DFT results

At the PET-OMat-S (machine-learned potential) level, a two-dimensional structure of GeSe (isotropic in-plane strain of +3%) (remark: doubtful: it relaxed to a cell whose proportions differ from the given one's by over 8%) shows an elastic strain energy of 10.51 meV atom⁻¹ and an average in-plane stress (tensile positive) of 1.188 N/m. At the PET-OMat-S (machine-learned potential) level, rhombohedral NbTaLi<sub>2</sub>O<sub>6</sub> in R3 ([0001] axis strained uniaxially by -1%) shows an elastic strain energy of 0.656 meV atom⁻¹ and a uniaxial stress (+ tensile, − compressive) of -1.949 GPa. At the PBE level, tetragonal TiZrBa<sub>2</sub>O<sub>6</sub> in P4/mmm (under biaxial strain of -1.6% in the (110) plane) shows an elastic strain energy of 7.763 meV atom⁻¹ and a ⟨σ<sub>∥</sub>⟩ (tension positive) of -5.497 GPa. According to r2SCAN, rhombohedral PbHgO<sub>3</sub> in R32 (under biaxial strain of -2% in the (0001) plane) has an elastic strain energy of 8.854 meV atom⁻¹ and a ⟨σ<sub>∥</sub>⟩ (tension positive) of -4.656 GPa. According to PBE, a two-dimensional structure of SnZrHfS<sub>6</sub> (isotropic in-plane strain of +2.4%) has an elastic strain energy of 10.86 meV atom⁻¹ and an average in-plane stress (tensile positive) of 1.807 N/m. At the MACE-MPA-0 (machine-learned potential) level, a two-dimensional structure of LaBr<sub>2</sub> (isotropic in-plane strain of +2%) shows an elastic strain energy of 3.989 meV atom⁻¹ and an average in-plane stress (tensile positive) of 0.637 N/m. At the PET-MAD-S 1.6 (machine-learned potential) level, hcp Ti (under biaxial strain of -0.8% in the (10-10) plane) shows an elastic strain energy of 0.743 meV atom⁻¹ and a ⟨σ<sub>∥</sub>⟩ (tension positive) of -0.841 GPa. According to PET-OMat-S (machine-learned potential), MoAl12 in Im-3 (+1.5% shear strain between [110] and [001]) has an elastic strain energy of 0.580 meV atom⁻¹ and a shear stress of 0.739 GPa. At the optB88-vdW level, LiAgCl2 in R-3m (-0.8% uniaxial strain along [1-100]) shows an elastic strain energy of 0.107 meV atom⁻¹ and a uniaxial stress (+ tensile, − compressive) of -0.231 GPa. According to EAM (force field), tetragonal Au<sub>5</sub>Cu<sub>3</sub> in I4/mmm ([110] axis strained uniaxially by -2.4%) has an elastic strain energy of 1.786 meV atom⁻¹ and a uniaxial stress (+ tensile, − compressive) of -1.637 GPa. According to PET-MAD-S 1.6 (machine-learned potential), trigonal NbTaCN in P3m1 (under biaxial strain of +2.4% in the (0001) plane) has an elastic strain energy of 22.22 meV atom⁻¹ and a ⟨σ<sub>∥</sub>⟩ (tension positive) of 13.10 GPa. According to PET-OMAD-S (machine-learned potential), 24R-SiC in R3m (+3% biaxial strain in the (0001) plane, other dimensions held) has an elastic strain energy of 31.53 meV atom⁻¹ and a ⟨σ<sub>∥</sub>⟩ (tension positive) of 15.27 GPa. At the r2SCAN level, orthorhombic AlIn<sub>4</sub>P<sub>2</sub>Sb<sub>3</sub> in Imm2 (under biaxial strain of -1% in the (001) plane) shows an elastic strain energy of 1.483 meV atom⁻¹ and a ⟨σ<sub>∥</sub>⟩ (tension positive) of -0.801 GPa. According to PET-OMat-S (machine-learned potential), orthorhombic Co<sub>2</sub>RhRu in Cmmm (under biaxial strain of -0.8% in the (001) plane) has an elastic strain energy of 2.012 meV atom⁻¹ and a ⟨σ<sub>∥</sub>⟩ (tension positive) of -3.339 GPa. At the PET-OMat-S (machine-learned potential) level, monoclinic Nb<sub>2</sub>Ta<sub>3</sub>C<sub>5</sub> in C2/m (under biaxial strain of +1.2% in the (001) plane) shows an elastic strain energy of 5.788 meV atom⁻¹ and a ⟨σ<sub>∥</sub>⟩ (tension positive) of 6.816 GPa. According to AM05, trigonal Mg<sub>2</sub>BaP<sub>2</sub> in P-3m1 (under biaxial strain of -1.2% in the (10-10) plane) has an elastic strain energy of 2.501 meV atom⁻¹ and a ⟨σ<sub>∥</sub>⟩ (tension positive) of -1.428 GPa.